With DFT-LDA, we obtain for Al3Hf4 (space group P6/mmm) an average DOS within approximately ±0.2 eV of the Fermi level of 0.434 states/eV per atom.
Calculations on inverse Heusler CoFe2Si (+3% biaxial strain in the (001) plane) with GAM yield an average DOS within approximately ±0.2 eV of the Fermi level of 0.717 states/eV per atom, an average Fermi velocity of 3.581 10⁵ m/s, a spin polarization ratio near the Fermi energy of -42.35 %, a largest atomic spin magnetic moment of 2.815 μ_B, an energy difference ΔE with respect to the unstrained lattice of 14.87 meV per atom and a mean in-plane normal stress in the tension-positive convention of 7.711 GPa.
Calculations on Gd4PSnTe2 (space group P2/m) with AM05+U yield an average DOS within approximately ±0.2 eV of the Fermi level of 0.327 states/eV per atom, a spin polarization ratio near the Fermi energy of 25.69 % and a largest atomic spin magnetic moment of 6.926 μ_B.
Calculations on CsZrI3 (space group P63/mmc) (on the lattice of CsTiI3) with HSE06 hybrid DFT yield an average DOS within approximately ±0.2 eV of the Fermi level of 0.360 states/eV per atom.
Calculations on CCo2 (space group Pnnm) (-1.6% uniaxial strain along [001]) with DFT-LDA yield an average DOS within approximately ±0.2 eV of the Fermi level of 0.959 states/eV per atom.
With WC, we obtain for LaLi6Sc (space group P4/mmm) (on the lattice of Mg6LaSc) an average DOS within approximately ±0.2 eV of the Fermi level of 1.372 states/eV per atom.
With r2SCAN meta-GGA, we obtain for SV (space group F-43m) an average DOS within approximately ±0.2 eV of the Fermi level of 0.412 states/eV per atom, an average Fermi velocity of 4.800 10⁵ m/s, a spin polarization ratio near the Fermi energy of -26.05 % and a largest atomic spin magnetic moment of 2.174 μ_B.
Calculations on Co3Fe2PtRe4 (space group P4mm) with r2SCAN meta-GGA yield an average DOS within approximately ±0.2 eV of the Fermi level of 0.689 states/eV per atom, a spin polarization ratio near the Fermi energy of -13.23 % and a largest atomic spin magnetic moment of 2.452 μ_B.
Calculations on Ga2Mg3Pd4 (space group P-3m1) (-1.2% biaxial strain in the (0001) plane) with optB86b-vdW yield an average DOS within approximately ±0.2 eV of the Fermi level of 0.367 states/eV per atom.
Calculations on Ir2Ni (space group P-3m1) (+1.5% biaxial strain in the (11-20) plane, other dimensions held) with r2SCAN+rVV10 yield an average DOS within approximately ±0.2 eV of the Fermi level of 1.221 states/eV per atom, an average Fermi velocity of 4.136 10⁵ m/s, an energy difference ΔE with respect to the unstrained lattice of 13.90 meV per atom and a mean in-plane normal stress in the tension-positive convention of 10.97 GPa.
Calculations on CuHfPd2 (space group P4/mmm) with HSE06 hybrid DFT yield an average DOS within approximately ±0.2 eV of the Fermi level of 0.213 states/eV per atom and an average Fermi velocity of 9.283 10⁵ m/s.
With HISS, we obtain for N2TaW (space group Imm2) an average DOS within approximately ±0.2 eV of the Fermi level of 0.281 states/eV per atom.